Crystal  Symmetry  System  Functional  Result
C1 Mo2 N2 Nb1  P3m1, #156  using the Ta2NbCN2 cell parameters  PBEsol  average nearest-neighbor distance ⟨dNN⟩ 2.203 angstrom; mean distance d_avg of the 6 nearest atoms from the Mo site 2.199 angstrom
ScY2GaN4  R-3m  on the lattice of ScIn2GaN4  PBEsol  average nearest-neighbor distance ⟨dNN⟩ 2.219 angstrom; mean distance d_avg of the 6 nearest atoms from the Y site 2.313 angstrom
N4 Nb1 Ta1 Ti2  Cmmm, #65  using the Ti2NbVN4 cell parameters  r2SCAN  average nearest-neighbor distance ⟨dNN⟩ 2.114 angstrom; mean distance d_avg of the 6 nearest atoms from the Ta site 2.104 angstrom
zinc-blende InP  F-43m  -2.25% uniaxial strain along [001], other dimensions held  PBEsol  average nearest-neighbor distance ⟨dNN⟩ 2.527 angstrom; shortest center-to-vertex distance in the In coordination polyhedron 2.527 angstrom; longest center-to-vertex distance in the In coordination polyhedron 2.527 angstrom
rock-salt ZrN  Fm-3m, #225  strained +2.25% in shear between [110] and [001]  PBEsol  average nearest-neighbor distance ⟨dNN⟩ 2.276 angstrom; shortest center-to-vertex distance in the N coordination polyhedron 2.276 angstrom; longest center-to-vertex distance in the N coordination polyhedron 2.276 angstrom
Ca1 Ni2 Si2  I4/mmm, #139  using the LaNi2Si2 cell parameters  PBEsol  average nearest-neighbor distance ⟨dNN⟩ 2.483 angstrom; mean distance d_avg of the 18 nearest atoms from the Ca site 3.186 angstrom
Al3 Hf1  I4/mmm, #139  using the TiAl3 cell parameters  PBEsol  average nearest-neighbor distance ⟨dNN⟩ 2.699 angstrom; mean distance d_avg of the 12 nearest atoms from the Hf site 2.810 angstrom
anatase TiO2  I41/amd  +2% biaxial strain in the (001) plane, other dimensions held  PBEsol  average nearest-neighbor distance ⟨dNN⟩ 1.967 angstrom; shortest center-to-vertex distance in the O coordination polyhedron 1.967 angstrom; longest center-to-vertex distance in the O coordination polyhedron 1.984 angstrom